crystal & theory & remark & valence offset (film less substrate) [eV] & conduction offset (film less substrate) [eV] \\
\hline
AgAlTe$_{2}$(110) covered by GaSb(110), fit 3 & r2SCAN+rVV10 with HSE06 band edges & this method missed its lab check & 0.88 & -0.47 \\
AgGaSe$_{2}$(110) covered by AgAlSe$_{2}$(110), fit 3 & r2SCAN+rVV10 & this method missed its lab check & -0.28 & 0.67 \\